Within r²SCAN with independent particles and HSE06's gap, AlInBa2O5 (No. 194) is found to have a high-frequency dielectric constant ε∞ in the independent-particle approximation of 3.40, a νd of 34.6, a spread in the absorption edge across light polarizations of 0.92 eV and an α(589 nm) of 0.00 per μm.
IrMg6Ge2H6 (No. 139) was studied in r²SCAN, where its calculated band-gap energy equals 0.00 eV.
Within HSE06, on the structure from r²SCAN, of the electrons alone, at long wavelengths, TlC2O2 (C2/m) is found to have a HSE06-calculated refractive-index anisotropy Δn of 0.482 and a n_HSE06 of 1.926.
BeCuF4 (No. 14) was studied in r²SCAN+rVV10, where its compression modulus equals 44 GPa.
CuCrB (No. 63) was studied in r²SCAN, where its harmonic vibrational heat capacity per unit volume at 298 K calculated with r2SCAN equals 3.30 MJ/(m³·K).
Within r²SCAN+rVV10, SnKP (No. 160) is found to have a ρ_calc of 3.59 g cm⁻³, an E_hull (compound itself excluded from the hull) of 8 meV per atom and an atomisation energy per atom of 3.10 eV atom⁻¹.
BiCsF4 (No. 4) was studied in HSE06 with spin-orbit coupling, where its HSE06+SOC band gap equals 5.48 eV, its HSE06 spin splitting at the valence band maximum equals 22 meV, its conduction-band-edge spin splitting calculated with HSE06 equals 69 meV, its Rashba spin-orbit coupling parameter at the bottom of the conduction band in HSE06 equals 0.35 eV Å, its ΔE_valley (VBM, HSE06) equals 22 meV and its HSE06 lowest direct band gap minus fundamental band gap, both including spin–orbit coupling equals 0.05 eV.
Within r²SCAN, of the electrons alone, at long wavelengths, NiGa2Se4 (I4/m) is found to have an optical birefringence of 0.131 and a refractive index (RI) of 3.021.
CdP4 (No. 14) (temperature: 300) was studied in Boltzmann equation in PET-MAD, on a structure that the potential relaxed and DFT didn't, where its direction-averaged lattice thermal conductivity at room temperature from the phonon BTE with a machine-learning interatomic potential equals 1.12 W/m-K, its MLIP-BTE lattice thermal conductivity κL in the best-conducting direction at room temperature equals 1.41 W/m-K, its lowest directional lattice thermal conductivity at room temperature from the Boltzmann transport equation with a machine-learning interatomic potential equals 0.73 W/m-K, its max/min LTC anisotropy at room temperature (MLIP-BTE) equals 1.94, its κL,avg (300 K, isotopically pure, BTE, MLIP) equals 1.12 W/m-K and its average fractional linewidth Γ/ω at room temperature from the phonon BTE with an ML potential equals 4.5 %.
AgRb2SbCl6 (No. 87) was studied in r²SCAN+rVV10, averaged at 300 K, where its average effective mass of holes equals 0.51 m_0.
Ga2Mg2O5 (No. 4) was studied in r²SCAN, where its magnetic moment per atom equals 0.00 μB per atom.
Within r²SCAN+rVV10, Mn4KAs3 (No. 166) is found to have a magnetic moment per atom of 0.00 μB per atom.